{"compound": "amorphous In-Ga-Zn oxide (In:Ga:Zn = 2:1:1)", "system": "In atom (bonded to 5 O at 2.05 to 2.17 Å), defect-free, quenched sample 2", "method": "r²SCAN", "remark": "such values missed their lab check, which had only other elements; a learned potential made the glass; the sign means little, as η is near 1", "¹¹⁵In NQCC (C_Q) [MHz]": -171, "asymmetry parameter of the nuclear quadrupole interaction": 1}
{"compound": "the gas-phase reaction AlHCl2 → AlCl + HCl", "method": "rev-vdW-DF2//PBE0-D3(BJ)", "remark": "the same calculation in ωB97M-V missed its lab check", "reaction enthalpy Δ_rH at T = 298 K [kJ/mol]": 197.5}
{"compound": "CO adsorbed on β-Si3N4(0001) with 6.0 NH2 and 6.0 NH per nm²", "system": "coverage 0.67 per nm², intact", "method": "RPA@PBEsol//r²SCAN+rVV10", "remark": "not checked against measurements; at best metastable, as a reacted form is lower in r2SCAN+rVV10", "E_ad (negative values indicate attraction to the surface) [eV]": -0.06}
{"compound": "cerium-doped ZrO2 in the polar Pca2_1 phase, Ce on 6.25% of cation sites", "system": "ε = -3% (biaxial), (001) film, Zr30Ce2O64 SQS supercell, uniform P reversal along the tetragonal-mediated path", "method": "r²SCAN+rVV10", "mean anion displacement relative to the cations [Å]": 0.604, "effective anion charge averaged over the switching path [e]": -2.07}